With r2SCAN+rVV10, we obtain for zinc blende GaN with Be on 4.17% of the cation sites and Ti on 4.17% of the cation sites (stress-free, one quasi-random Ga44Be2Ti2N48 cell) (remark: the same calculation in HSE06 missed its lab check) a calculated VBM–CBM gap (counting any defect levels) of 2.34 eV.
Calculations on tetragonal ZrO2:Ga,V (P42/nmc, 3.12% Ga and 3.12% V relative to all cations) (relaxed lattice parameters and positions (zero stress), one Zr30GaVO64 SQS, no configurational averaging) with HSE (remark: not checked against measurements) yield a calculated VBM–CBM gap (counting any defect levels) of 4.19 eV.
With r2SCAN+rVV10, we obtain for planar-constrained hexagonal h-Al0.67Sc0.33N with 4.17% of the cations replaced by Mg and 4.17% by Ti (relaxed lattice parameters and positions (zero stress), one Al28Sc16Ti2Mg2N48 SQS, no configurational averaging) (remark: the same calculation in HSE06 missed its lab check) a calculated VBM–CBM gap (counting any defect levels) of 1.40 eV.
With HSE06 on r2SCAN+rVV10 geometries, we obtain for layered hexagonal (held flat) GaN with Ca on 12.5% of the cation sites and Sn on 12.5% of the cation sites (stress-free, one quasi-random Ga36Ca6Sn6N48 cell) (remark: this method missed its lab check) a calculated VBM–CBM gap (counting any defect levels) of 1.75 eV.
With r2SCAN+rVV10, we obtain for the polar Pca2₁ phase of Hf0.5Zr0.5O2 with 3.12 cat.% Sr and compensating vacancies on 1.56% of O sites (+1% biaxial strain relative to the polar phase's (001) plane, lowest-energy orientation for this phase, one Zr16Hf15SrO63 SQS cell) (remark: not checked against measurements) a calculated VBM–CBM gap (counting any defect levels) of 4.06 eV.
Calculations on Sc,W co-doped antipolar orthorhombic Pbca Hf0.5Zr0.5O2 with 6.25% Sc and 3.12% W on the cation sites (relaxed lattice parameters and positions (zero stress), one Zr15Hf14Sc2WO64 SQS, no configurational averaging) with LDA (remark: not checked against measurements) yield a calculated VBM–CBM gap (counting any defect levels) of 2.58 eV.
Calculations on wz-Zn0.67Mg0.33O with Ge and compensating vacancies on 4.17% and 4.17% of the cation lattice sites, respectively (no applied stress, one quasirandom Zn28Mg16Ge2O48 supercell, single-domain homogeneous reversal by way of the h-BN-type structure) with HSE06 on r2SCAN+rVV10 geometries yield a calculated VBM–CBM gap (at the transition state) of 3.06 eV.
With HSE06 on r2SCAN+rVV10 geometries, we obtain for ZrO2:Gd,F (P21/c monoclinic) with 12.5% cation-site Gd and 6.25% anion-site F (relaxed lattice parameters and positions (zero stress), one Zr28Gd4O60F4 SQS, no configurational averaging) (remark: not checked against measurements; 4f levels left out) a calculated VBM–CBM gap (counting any defect levels) of 5.35 eV.
With HSE06 on r2SCAN+rVV10 geometries, we obtain for layered hexagonal (held flat) AlN with Zn on 16.7% of the cation sites and Si on 16.7% of the cation sites (clamped to the wurtzite phase's (0001) plane at -3% biaxial strain, one quasi-random Al32Zn8Si8N48 cell) (remark: this method missed its lab check) a calculated VBM–CBM gap (counting any defect levels) of 3.40 eV.
With HSE06 on r2SCAN+rVV10 geometries, we obtain for antipolar Pbca Hf0.5Zr0.5O2 co-doped with 3.12% Al and 3.12% Gd on the cation sublattice and charge-compensated by 1.56% vacancies on the O sublattice (relaxed lattice parameters and positions (zero stress), one Hf15Zr15AlGdO63 SQS, no configurational averaging) (remark: not checked against measurements; 4f levels left out) a calculated VBM–CBM gap (counting any defect levels) of 5.46 eV.
With HSE06 on r2SCAN+rVV10 geometries, we obtain for a bilayer of PtSSe (S-Pt-Se from the bottom) on ZrS2 in AbC BcA stacking (sites lettered from the bottom, anions in capitals, strained to a common lattice) (remark: not checked against measurements) a calculated VBM–CBM gap of 1.60 eV.
Calculations on an α-In2Se3-type monolayer of Ga2SSe2 (Se-Ga-S-Ga-Se from the bottom) (optimized from a polar initial structure, lower metal tetrahedrally and upper metal octahedrally coordinated) with r²SCAN (remark: not checked against measurements; another form is lower than the polar one) yield a calculated VBM–CBM gap of 1.82 eV.
Calculations on aluminum and tungsten co-doped HfO2, monoclinic P21/c polymorph, 6.25% and 3.12% of cation sites respectively (relaxed lattice parameters and positions (zero stress), one Hf29Al2WO64 SQS, no configurational averaging) with LDA (remark: not checked against measurements) yield a calculated VBM–CBM gap (counting any defect levels) of 2.38 eV.
Calculations on perovskite BaZrO3 with 2 Y for Zr and 1 O vacancy in 8 formula units (lowest arrangement found, stress-free, space group Pmm2) with HSE06 on r2SCAN+rVV10 geometries (remark: not checked against measurements) yield a calculated VBM–CBM gap of 3.99 eV.
With HSE06 on r2SCAN+rVV10 geometries, we obtain for Mg- and Ta-codoped o-ZrO2 (Pca2₁), Mg at 3.12% and Ta at 6.25% of the cation sublattice (zero external stress, single Zr29Ta2MgO64 SQS cell, concerted ferroelectric switching via tetragonal geometry) a calculated VBM–CBM gap (at the transition state) of 5.49 eV.
With DD-PBE0 on r2SCAN+rVV10 geometries, we obtain for Mg-doped rock-salt CaO (1 Mg replacing Ca in 16 formula units) (stress-free, space group Im-3m) (remark: not checked against measurements) a calculated VBM–CBM gap of 6.27 eV.